Computed values

With r²SCAN with hybrid band edges, we obtain for a film of a-Y0.8Sc0.2O1.09N0.27 on GaN (remark: a learned potential made the glass; this method failed a lab check: barrier for electrons) an electron tunneling barrier of 1.543 eV. With r²SCAN with HSE06 band edges, we obtain for the HfGa3–Ge (100) interface (remark: this method failed its lab check) an n-SBH of 0.51 eV and a p-SBH of 0.14 eV. Calculations on Hf(0001) on SiO2(0001) (quartz structure) with r²SCAN+rVV10 with HSE06 band edges yield an n-SBH of 2.18 eV. Calculations on a face-centered cubic Au (111)/orthorhombic BaSiN2 (010) stack with r²SCAN+rVV10 with HSE06 band edges (remark: this method failed a lab check: a barrier's change between two metals on one substrate) yield an n-SBH of 3.71 eV and a p-SBH of 0.43 eV. With r²SCAN with HSE06 band edges, we obtain for the ZrSi–AlGaAs2 (110) interface (remark: this method failed a lab check: a barrier's change between two contacts on one III–V crystal; this method failed a lab check: a barrier's change between two nitrides or other such compounds on Si or Ge) an n-SBH of 0.85 eV and a p-SBH of 0.89 eV. With r²SCAN with HSE06 band edges, we obtain for the ScSi–CdS (000-1) interface (remark: this method failed a lab check: a barrier's change between two contacts on one III–V crystal; this method failed a lab check: a barrier's change between two nitrides or other such compounds on Si or Ge) an n-SBH of 0.04 eV and a p-SBH of 2.13 eV. Calculations on Pm-3m Ti3AlC(111) on Immm CsS(010) with r²SCAN+rVV10 with HSE06 band edges (remark: this method failed a lab check: a barrier's change between two metals on one substrate) yield an n-SBH of 2.24 eV and a p-SBH of 0.46 eV. Calculations on TiN (001) in contact with lithium niobate-structured LiTaO3 (10−10) with r²SCAN+rVV10 with HSE06 band edges yield an n-SBH of 0.71 eV. Calculations on the Pd5B2–N-terminated diamond (111) interface with r²SCAN with HSE06 band edges (remark: this method failed its lab check) yield an n-SBH of 0.66 eV and a p-SBH of 4.64 eV. With r²SCAN with HSE06 band edges, we obtain for the ErSi–Si (111) interface, with Be segregation (remark: this method failed its lab check; 4f levels left out) an n-SBH of 0.53 eV and a p-SBH of 0.59 eV. Calculations on the ScIn3–AlN (0001) interface with r²SCAN with HSE06 band edges (remark: this method failed its lab check) yield an n-SBH of 2.43 eV and a p-SBH of 3.18 eV. Calculations on a face-centered cubic Pd (100)/orthorhombic LaLuO3 (100) stack with r²SCAN+rVV10 with HSE06 band edges (remark: this method failed a lab check: a barrier's change between two metals on one substrate) yield an n-SBH of 3.72 eV and a p-SBH of 2.83 eV. Calculations on LaIr2 on InGaP2(110) with r²SCAN with HSE06 band edges (remark: this method failed its lab check) yield an n-SBH of 0.59 eV and a p-SBH of 1.15 eV. Calculations on a tetragonal WSi2 (101)/tetragonal CuAlSe2 (101) stack with r²SCAN+rVV10 with HSE06 band edges (remark: this method failed a lab check: a barrier's change between two metals on one substrate) yield an n-SBH of 1.14 eV and a p-SBH of 1.17 eV. Calculations on a Fe2P-type Pd2Si (10-10)/tetragonal MgH2 (100) stack with r²SCAN+rVV10 with HSE06 band edges (remark: this method failed a lab check: a barrier's change between two metals on one substrate) yield an n-SBH of 1.76 eV and a p-SBH of 3.12 eV. Calculations on Fm-3m Pd(100) on Pnma SrGd2O4(001) with r²SCAN+rVV10 with HSE06 band edges (remark: this method failed a lab check: a barrier's change between two metals on one substrate; 4f levels left out) yield an n-SBH of 2.68 eV and a p-SBH of 2.41 eV. Calculations on a tetragonal Mo2N (001)/cubic BAs (100) stack with r²SCAN+rVV10 with HSE06 band edges (remark: this method failed a lab check: a barrier's change between two metals on one substrate) yield an n-SBH of 1.39 eV and a p-SBH of 0.37 eV. With r²SCAN with HSE06 band edges, we obtain for the Mg–InAlAs2 (110) interface (remark: this method failed a lab check: a barrier's change between two contacts on one III–V crystal; this method failed a lab check: a barrier's change between two nitrides or other such compounds on Si or Ge) an n-SBH of 0.27 eV and a p-SBH of 1.09 eV. With r²SCAN+rVV10 with HSE06 band edges, we obtain for Fe (110)/1L-WSSe (S side down) (remark: this method failed a lab check: a barrier's change between two contacts, against spectra) an n-SBH of 0.641 eV and a p-SBH of 1.289 eV. With r²SCAN with HSE06 band edges, we obtain for the Hf2Ga–GaN (000-1) interface (remark: this method failed its lab check) an n-SBH of 1.29 eV and a p-SBH of 1.86 eV. Calculations on Ag (111) in contact with rock salt-structured ScN (001) with r²SCAN+rVV10 with HSE06 band edges yield an n-SBH of 0.02 eV. Calculations on the Pd3B–SiGe (100) interface with r²SCAN with HSE06 band edges (remark: this method failed its lab check) yield an n-SBH of 0.79 eV and a p-SBH of 0.25 eV. Calculations on an orthorhombic PdSi (111)/tetragonal BAsO4 (100) stack with r²SCAN+rVV10 with HSE06 band edges (remark: this method failed a lab check: a barrier's change between two metals on one substrate) yield an n-SBH of 1.33 eV and a p-SBH of 5.42 eV. Calculations on a film of a-Si0.7Nb0.3O2.15 on 1L-MoS2 with r²SCAN with hybrid band edges (remark: a learned potential made the glass; this method failed its lab check) yield an electron tunneling barrier of 1.332 eV and a hole tunneling barrier of 4.138 eV.